intermediate in the aqueous oxidation of the Si-Si bond of Si(OH)F-Si on an edge of a ten-atom cage cut from silicon and capped with H, as on a (100) face (a cluster model of silicon) by peracetic acid, 3 further explicit waters, etchant at 1 mol/L, multistep oxidation; at this point: adduct; B3LYP-D4/C-PCM; Si-Si distance (bond to the leaving group): 2.372 Å
silyl-transfer reaction SiF4 + SiH4 → SiH3SiF3 + HF in the gas phase; ωB97X-D3(BJ); Si-Si distance (new bond in the first product): 2.32 Å; Si-Si Mayer bond order (new bond in the first product): 0.94; Hirshfeld charge on the Si at the reaction site in the first product: 0.49 e; H-F distance (new bond in the second product): 0.93 Å; H-F Mayer bond order (new bond in the second product): 0.97
second transition state in the aqueous oxidation of the Si-Si bond of SiH2(OH)-Si(OH)3 (a cluster model of silicon) by peracetic acid, 3 further explicit waters, etchant at 1 mol/L, multistep oxidation; at this point: Si-O forms, Si-Si breaks and O-O breaks; B3LYP-D4/C-PCM; Si-Si distance (bond to the leaving group): 2.404 Å; magnitude of the imaginary frequency: 177 cm-1; Si-O distance (forming bond): 2.414 Å; angle between the forming bond and the bond to the leaving group: 44 degrees
second transition state in the aqueous oxidation of the Si-Si bond of SiH(OH)2-SiH3 (a cluster model of silicon) by HO2⁻, 3 further explicit waters, etchant at 1 mol/L, multistep oxidation; at this point: Si-O forms, Si-Si breaks, O-O breaks and H transfer; B3LYP-D4/C-PCM; Si-Si distance (bond to the leaving group): 2.439 Å; magnitude of the imaginary frequency: 395 cm-1